Calculated properties

the reaction Ir(C2H4)2(Cp)* → Ir(C2H4)(Cp)* + C2H4* on Ir(211) precovered with 4.4 CO per nm², 1.82 nm² cell / r2SCAN+rVV10//rev-vdW-DF2 (remark: the same calculation in rev-vdW-DF2 missed its lab check on clean surfaces' barriers; the barrier may be far too high, as the path may not begin at the reactant's lowest pose; the clean surface was searched harder than the layer; the clean surface's cell may differ in width; the clean surface's value is doubtful) / ETS(covered) − ETS(clean), both relative to the gas phase 2.03 eV
bixbyite In₂O₃ in Ia3̄, N at the O position neighboring Zn at the In position, charge +1, spin 1/2, on the In site with 6 O at a mean 2.19 Å, about C1 symmetry, nucleus: O with 1 N at 1.37 Å, 1 Zn at 2.15 Å and 1 In at 2.49 Å, 1.37 Å from the atom with the most spin / r2SCAN on HSE06 geometries / CQ(¹⁷O) -10.9 MHz / net spin within the atom's Voronoi cell 0.240 electrons
BN in F4̄3m, Ti at the B position, charge 0, spin 1/2, about D2d symmetry, nucleus: B with 4 N at 1.56 Å, 3.62 Å from the atom with the most spin, mean of 2 alike / HSE06 / boron-11 quadrupole coupling constant (QCC) -0.05 MHz / net spin within the atom's Voronoi cell 0.000 electrons
hexagonal La2O3 in P-3m1, Sr on La's site, net spin 1 μB at charge 0 and 0 μB at charge -1 / HISS (remark: the same atoms are lower as another defect; the host itself traps this carrier about as well; this method missed its lab check) / acceptor ionization energy (0/−) 1.03 eV / charge-state transition level (0/−) under the CBM 4.86 eV
freestanding HfO₂ membrane with (001) faces and 6 cation layers, derived from the tetragonal P42/nmc polymorph, indexed on a 3.6 × 3.6 × 5.2 Å cell, with 1 × (O replaced by 2 Cl) on each face per 25 Å² cell / r2SCAN+rVV10 (remark: the same calculation in HSE06 missed its lab check; it may have no barrier to the lower form; only metastable; the k-mesh can miss a band edge) / ionization energy (IE) from the bulk VBM to the mean vacuum level of the two faces 9.25 eV
amorphous In-Ga-Zn oxide (In:Ga:Zn = 3:2:1), H atom (of a hydroxyl; nearest O at 0.983 and 1.74 Å; its O has Zn at 1.93 Å (which has 4 O), Zn at 1.94 Å (4 O)) at interstitial H (charge +1; as a hydroxyl; nearest metals Zn at 2.4 Å, Ga at 2.5 Å, Zn at 2.5 Å, In at 2.9 Å and In at 3.1 Å) / r²SCAN (remark: such values missed their lab check, which had only other elements; a learned potential made the glass) / ²H quadrupole coupling C_Q (eQV_zz/h) 0.231 MHz / electric-field-gradient (EFG) asymmetry η 0.09
amorphous Y2O3, one Ar atom, at one cell's lowest site, centred 1.04 Å from the nearest atom of the undisturbed glass, closest contact Ar to O 2.84 Å / rev-vdW-DF2 on r2SCAN+rVV10 geometries (remark: not checked against measurements; a learned potential made the glass; bonds of the glass change) / E_sol (vs. free gas, < 0 if bound) 0.63 eV
Sn substituting for Al at the Σ3 (111)[11̄0] symmetric tilt grain boundary in CsCl-type NiAl, 3.52 solute atoms per nm² / r²SCAN / minimum Sn-Ni internuclear distance 2.65 angstrom / minimum Sn-Al internuclear distance 3.02 angstrom / Sn solute Bader net charge 0.27 e / Δδn (normal expansion, relative to clean GB) 0.18 angstrom
m-O₂Zr, Hf at the Zr position neighboring Ti at the Zr position, charge -2, spin 1, about C1 symmetry, nucleus: Ti with 7 O at 2.15 to 2.34 Å, part of the defect and with the most spin / DD-PBE0 on HSE06 geometries (remark: transition-metal guests' couplings missed their lab check; much of the isotropic part may be the PAW potential's error; the orbital term is left out, and may be large) / A_iso(⁴⁷Ti) 37.8 MHz
one Zr atom filling a single Ti vacancy 3.8 Å beneath the Si/Ti-terminated (0001) facet of Ti₅Si₃ / rev-vdW-DF2 (remark: this method missed its lab check on pure metals) / reaction energy ΔE for host + Zr(s) → Zr-substituted host + Ti(s) 0.68 eV
thermal ALD of Cu on Cu(111) from Cu(hfac)2, then AlH3(N(CH3)3), doses: 10 Pa for 2 s then 100 Pa for 10 s, with 5 s purges, hfac: hexafluoroacetylacetonate / a mean-field microkinetic model on rev-vdW-DF2 (worse than guessing on published processes) (remark: this model missed its lab check; the precursor already loosens a ligand as it lands; the model has no sink for the precursor's carbon, so any that stays limits growth; the cycles deposit an excess of the co-reactant's metal, off the film's composition, with solid Cu9Al4 favoured; the co-reactant alone keeps depositing its own metal) / net Cu growth per cycle at 300 °C 3.4 atoms/nm² / net Cu growth per cycle at 400 °C 3.1 atoms/nm²
SiH2(NEt2)2 adsorbed on bare β-Si3N4(0001), coverage 0.67 per nm², intact / ωB97M-V//r2SCAN+rVV10 (remark: not checked against measurements; partly dissociated, with a bond stretched by over 18%; the surface is metastable, as it has a lower form; at best metastable, as a reacted form is lower in r2SCAN+rVV10) / adsorption energy (negative if bound) -4.95 eV
the aqueous equilibrium [V(H2O)6]³⁺ + C6H5O7³⁻ ⇌ [V(C6H5O7)(H2O)3] + 3 H2O, ligand, in any protonation state: citrate / LC-ωPBE-D3(BJ)/SMD//B3LYP-D4 with no outer waters (remark: the same calculation in ωB97M-V/SMD missed its lab check; the method's mean absolute error on like measurements is 10.4 log units) / log10 of the association constant at 25 °C 39.9
wurtzite-phase Al₀.₆₇Sc₀.₃₃N (0001) layer between two grounded Ti-terminated TiN (111) contacts, 8 cation planes thick, ordered alloy with zigzag chains of the rarer cation, rock-salt TiN strained to fit the film, single domain, with Si in place of all the outermost cations at its top interface, polarized toward the top interface / r2SCAN+rVV10 (remark: the same calculation in HSE06 missed its lab check; the electrode is strained by up to 5.6%) / n-type Schottky barrier with polarisation pointing away from the interface 0.65 eV / n-type Schottky barrier with polarisation pointing towards the interface 1.90 eV / hole injection barrier at the electrode from which the polarization points away 2.66 eV / hole SBH at the interface on the head side of the polarization vector 1.41 eV
amorphous Ga-Zn-O with Ga:Zn = 5:1, O atom (bonded to 3 Ga; 2.95 Å from the defect) at interstitial H (charge +1; as a hydroxyl; nearest metals Ga at 2.4 Å, Ga at 2.5 Å, Ga at 2.9 Å, Ga at 3.0 Å and Ga at 3.0 Å) / HSE06 on r2SCAN geometries (remark: such values missed their lab check; a learned potential made the glass) / NQCC C_Q for ¹⁷O 5.68 MHz
amorphous In-Ga-O with In:Ga = 3:1, In atom (with a share of the trapped electrons; neighbours O at 2.13, 2.20, 2.22 and 2.37 Å; nearest metal In at 2.88 Å; 4.44 Å from the defect) at interstitial H (charge -1; as a hydroxyl; nearest metals In at 2.5 Å, Ga at 2.7 Å, In at 2.8 Å, In at 2.8 Å and In at 3.1 Å) / r²SCAN (remark: not checked against measurements; a learned potential made the glass; metals trap two of the electrons, and in HSE06 such forms are almost never as stable as charge +1; without the cell's charged background, about 0.2 eV higher per unit of positive charge; with the core hole its sign may differ) / initial-state In 1s binding energy relative to the average for indium in the defect-free film 0.04 eV / initial-state In 1s core-level binding energy shift relative to the same atom in the defect-free structure 0.30 eV
Ga₂O₃ in the amorphous state, O atom (bonded to 3 Ga; 3.11 Å from the defect) at an O vacancy holding one H (charge +1; as H on metal; the missing O was bonded to 3 Ga; nearest metals Ga at 1.6 Å, Ga at 2.8 Å, Ga at 3.0 Å, Ga at 3.1 Å and Ga at 3.3 Å) / r²SCAN (remark: not checked against measurements; a learned potential made the glass; without the cell's charged background, about 0.2 eV higher per unit of positive charge; with the core hole its sign may differ) / initial-state O 1s binding energy relative to the average for oxygen in the defect-free film 0.66 eV / initial-state O 1s core-level binding energy shift relative to the same atom in the defect-free structure 0.29 eV
amorphous In-Ga-O with In:Ga = 2:1, O atom (bonded to 3 In and 1 Ga; 3.38 Å from the defect) at an O vacancy holding one H (charge +1; as H on metal; the missing O was bonded to 4 In; nearest metals In at 2.2 Å, In at 2.2 Å, In at 2.4 Å, In at 2.6 Å and In at 3.6 Å) / r²SCAN (remark: such values missed their lab check; a learned potential made the glass) / NQCC C_Q for ¹⁷O -1.64 MHz / electric-field-gradient (EFG) asymmetry η 0.88
amorphous In-Ga-Zn oxide (In:Ga:Zn = 2:3:1), O atom (bonded to 2 In, 1 Ga and 1 Zn at 2.01 to 2.19 Å), defect-free, quenched sample 6 / r2SCAN with semicore states (remark: such values missed their lab check; a learned potential made the glass; the sign means little, as η is near 1) / NQCC C_Q for ¹⁷O 2.84 MHz
amorphous In-Ga-Zn-O (In:Ga:Zn = 10:1:1), In atom (bonded to 6 O at 2.09 to 2.58 Å), defect-free, quenched sample 6 / LAK on r2SCAN geometries (remark: such values missed their lab check, which had only other elements; a learned potential made the glass) / nuclear quadrupole interaction constant C_Q(¹¹⁵In) 284 MHz
O_i point defect near the SiO₂-on-Si₃N₄ interface, 3.0 Å into the amorphous SiO2 from interface 1, bonded to 2 Si at charge 0, bonded to 2 Si at charge -2 / TASK (remark: one site in one model; a metastable level in HSE06; the defect moves or rebonds away from this site; its depth differs with its charge; the same calculation in HSE06 missed its lab check) / (0/-1) charge transition level above the a-Si₃N₄ VBM 0.98 eV
amorphous Ga-Zn-O with Ga:Zn = 2:1, O atom (bonded to 2 Ga and 1 Zn; 3.83 Å from the defect) at interstitial H (charge +1; as a hydroxyl; nearest metals Ga at 2.4 Å, Zn at 2.5 Å, Ga at 2.5 Å, Ga at 2.6 Å and Zn at 3.3 Å) / HSE06 on r2SCAN geometries (remark: such values missed their lab check; a learned potential made the glass) / NQCC C_Q for ¹⁷O 5.34 MHz
(OH + H)/GaAs(110) at full coverage (one OH atop each surface Ga, one H atop each surface As), band of the torsion of OH bonded to Ga (one mode per cell) at the reacting site after the step O-H* + SiMe3(NMe2) → O-SiMe3* + HNMe2, 1.4 nm² cell / PBEsol (remark: not checked against measurements; the product may have lower forms; rough, from few k-points) / integrated IR absorption intensity per cell, summed over both in-plane polarisations 120 km/mol
H_i defect in amorphous Ga-Sn-Zn oxide, cation ratio Ga:Sn:Zn = 1:2:4 / HSE06 (remark: a learned potential made the glass; not checked against measurements; leaves out levels buried in the valence band) / standard deviation of the occupied single-particle (Kohn-Sham) defect level across sites, hydroxyl beside two trapped electrons, q = -1 0.24 eV
N vacancy near the interface of Si₃N₄ on the polar faces of Al₀.₂₅Ga₀.₇₅N, 5.0 Å into the amorphous Si3N4 from interface 1, the metal face, (0001), of Al0.25Ga0.75N against Si3N4, total charge +1, reaction: among the atoms of the N vacancy + H2, a step that breaks Si-N, Si-N and H-H and forms H-Si, N-Si, Si-H, Si-H and Si-N / HSE06 (remark: one path at one site in one model; not checked against measurements) / ΔE_rxn -3.04 eV
hexagonal GeO₂, S at the O position, net spin 0 μB at charge +2 and 1 μB at charge +1, in a metastable form at charge +2 / r²SCAN (remark: the same atoms are lower as another defect; other motions may carry the capture; the carrier changes its orbital on the way; one vibration describes it poorly; from an extrapolated curve; such barriers missed their lab check, and real ones can be far lower) / Eb (Marcus), electron capture, q = +2 0.33 eV
W_Hf defect near the amorphous HfO₂/1L WS₂ interface, 2.8 Å into the amorphous HfO2 from interface 1, at a site bonded to 6 O / HSE06+D3(BJ) (remark: one site in one model; not converged with the cell's size; this method missed its lab check) / optical (+1 → +2) transition level above the monolayer WS₂ VBM 0.83 eV / E_relax after vertical transition (+1 → +2) 1.13 eV / ΔQ (+2/+1) 3.6 amu^½ Å
α-cristobalite SiO2(101) with 4.9 single silanols per nm², etch step (*NH)SiF2(CH3) + HF(g) + H2O(g) → *NH2 + H2O(g) + SiF3(CH3)(g) (HF breaking the last Si-N back bond, with H2O as the proton's relay), 1.63 nm² cell / r2SCAN+rVV10 (remark: this method missed its lab check on barriers) / activation energy from the adsorbed state 0.58 eV / energy of the transition state with respect to the infinitely separated reactants -0.84 eV / transition-state energy relative to the adsorbed products 0.56 eV / overall energy barrier (largest increase from any state to a subsequent one, including desorption) 0.89 eV
Ce:HfO₂ in the non-polar Pbcn phase, 6.25% Ce on cation sites, clamped to the polar phase's (001) plane at +1% biaxial strain, in its own lowest orientation, one quasi-random Hf30Ce2O64 cell / PBEsol (remark: not checked against measurements) / film energy relative to the polar orthorhombic phase (Pca2_1) film 95.4 meV per formula unit
Mo in Im3̄m, ordered alloy with yttrium at a site fraction x = 1/16 on the molybdenum sublattice, neutral Mo15Y cell of symmetry Pm-3m, in tension along [100], other stresses relaxed / PBEsol / σ_true (tension, ε = 1%) 3.51 GPa / σ_true (tension, ε = 2.5%) 8.41 GPa / σ_true (tension, ε = 5%) 15.5 GPa / σ_true (tension, ε = 7.5%) 20.7 GPa / σ_true (tension, ε = 10%) 24.3 GPa / σ_true (tension, ε = 12.5%) 24.6 GPa
the reaction MoH2Cp2(g) + 2 SiH4(g) → MoSi2(s) + 10/3 CH3CCH(g) + 10/3 H2(g) / RPBE//rev-vdW-DF2 (remark: this method missed its lab check, putting depositions too far uphill) / reaction energy from total electronic energies 2.04 eV / reaction free energy at 200 °C with each gas at 1 bar -0.76 eV / reaction free energy at 300 °C with each gas at 1 bar -1.33 eV / reaction free energy at 400 °C with each gas at 1 bar -1.90 eV
intergranular diffusion of Y along the Σ5 (210)[001] symmetrical tilt boundary in fcc Rh / RPBE (remark: the same calculation in r2SCAN missed its lab check) / Q ∥ [001] (incl. any defect formation) 2.50 eV